{"formula": "(10-10) hcp Ru surface", "case": "11.7 Å thick", "xc": "DFT-PBEsol", "N(E) within ~0.2 eV of E_F [states/eV per atom]": 1.144}
{"formula": "SbTaSe4", "sg": "Cm", "case": "sheet, 1 layer", "xc": "PBE+D3(BJ)", "N(E) within ~0.2 eV of E_F [states/eV per atom]": 0.282}
{"formula": "TiSi", "case": "thin (010)-oriented layer, about 10 Å thick, with hafnium in place of the outermost titanium", "xc": "DFT-PBE", "N(E) within ~0.2 eV of E_F [states/eV per atom]": 0.568}
{"formula": "WP2", "sg": "C2/m", "case": "(110) surface, 8.7 Å film", "xc": "DFT-PBE", "N(E) within ~0.2 eV of E_F [states/eV per atom]": 0.474}